DFT results

monoclinic Y7CuIn8Te16 in Cm | HSEsol | magnetic moment: 0.00 μ_B/atom
magnesite (MgCO3) in R-3c | DFT-HSE06 | magnetic moment: 0.00 μ_B/atom
rhombohedral AuSc7In8F48 in R-3 | PBE0 (remark: the magnetic order is undecided) | magnetic moment: 0.03 μ_B/atom
cubic Zr4BN3 in Pm-3m | DFT-r2SCAN | magnetic moment: 0.00 μ_B/atom
orthorhombic BeThN in Cmcm | DFT-r2SCAN | magnetic moment: 0.00 μ_B/atom
monoclinic Bi4MoSi5O18 in Pm | DFT-HSE06 (remark: the magnetic order is undecided) | magnetic moment: 0.00 μ_B/atom
Pd5Zn2As in Pbam | DFT-r2SCAN | magnetic moment: 0.00 μ_B/atom
rhombohedral AgHg4Se5 in R3m | DFT-r2SCAN | magnetic moment: 0.00 μ_B/atom
tetragonal Ag16Mg7CdGe8O32 in I-4 | DFT-r2SCAN | magnetic moment: 0.00 μ_B/atom
monoclinic SbAsS3 in P21/c | r2SCAN+rVV10 | magnetic moment: 0.00 μ_B/atom
Nb8Mo7AsO32 in Fmm2 | r2SCAN+U | magnetic moment: 0.06 μ_B/atom
AlTe in P63/mmc | r2SCAN+rVV10 | magnetic moment: 0.00 μ_B/atom
rhombohedral Ba16CuGe15Si16 in R3 | DFT-r2SCAN | magnetic moment: 0.00 μ_B/atom
triclinic Zn15CoV16O48 in P1 | r2SCAN+U (remark: the magnetic order is undecided) | magnetic moment: 0.24 μ_B/atom
monoclinic Pb8ZrTi15O48 in Cm | B3LYP | magnetic moment: 0.00 μ_B/atom
tetragonal RhZn8Si7Sb16 in I-4 | DFT-PBEsol | magnetic moment: 0.00 μ_B/atom
A15 Nb3Pb in Pm-3n | DFT-r2SCAN | magnetic moment: 0.08 μ_B/atom
orthorhombic Li2Fe2W3O12 in Pbcn | DFT-r2SCAN | magnetic moment: 0.00 μ_B/atom
cubic HfMnPt6 in Fm-3m | DFT-r2SCAN | magnetic moment: 0.00 μ_B/atom
YMnW2O8 in Pc | r2SCAN+U | magnetic moment: 0.00 μ_B/atom
rhombohedral MgZnTeSe in R3m | DFT-HSE06 | magnetic moment: 0.00 μ_B/atom
trigonal Pd2Bi3Se in P-3m1 | r2SCAN+rVV10 | magnetic moment: 0.00 μ_B/atom
hexagonal Ni7B3 in P63mc | DFT-r2SCAN | magnetic moment: 0.00 μ_B/atom
rhombohedral In6WO12 in R-3 | HSEsol | magnetic moment: 0.00 μ_B/atom